Formula, Symmetry, Case, Functional, Result
Ag1 In1 Mn1 Te3, P1, "(100) biaxial strain, ε = -1.5%", DFT-r2SCAN, maximum first-shell Ag–neighbour separation r_max 2.806 angstrom; lattice strain Δd/d0 of the (100) planes 1.788 %
Ga1 Ti3, Pm-3n, -, DFT-r2SCAN, K0 124 GPa
Ba3HfSn2O9, P-3m1, -, DFT-PBEsol, me* 0.29 mₑ
Hf3 Sn1, P6_3/mmc, -, DFT-r2SCAN, volumetric mass density 12.65 g/cm^3; average nearest-neighbor distance ⟨dNN⟩ 3.116 angstrom; cell parameter a 6.245 angstrom; c-axis lattice parameter 5.086 angstrom; mean bond length between the Hf site and its 12 nearest neighbours 3.120 angstrom